* Pb3Ge5 (Amm2), (010) biaxial strain, ε = +2.25%: LDA (remark: without LO-TO splitting) highest optical phonon frequency at Γ 234 cm^-1